[DFT (PBEsol)] sodium mercury tin selenide (Na2HgSnSe4) in I-4, (100) facet, 16.8 Å film: ionization energy = 5.6 eV
[DFT (PBEsol)] francium thallium iodide (Fr2Tl3I5) in C2/m, (010) facet, 5.1 Å film: ionization energy = 5.0 eV
[PBEsol+D3(BJ)] Cd2SeTe (100) in P4/nmm, 4.2 Å film: ionization energy = 4.8 eV
[DFT (PBEsol)] zinc bismuth fluoride (ZnBi2F12), O_F defect (site 2 of 6) in a sheet, 2.78% O: ionization energy = 9.8 eV
[HSEsol] LiTl2GaF6 in P-3m1, (11-20) surface, 11.7 Å film: ionization energy = 8.2 eV
[sX-LDA] Hf2SnS4Se2 in Cm, 2D sheet, 2 layers (remark: doubtful): ionization energy = 6.7 eV
[hybrid DFT (HSE06)] HfTiSe4 in Imma, (110) surface, 5.2 Å film: ionization energy = 6.1 eV
[DFT (PBEsol)] Cd4ZnS4Se in Imm2, (010) surface, 8.1 Å film: ionization energy = 5.8 eV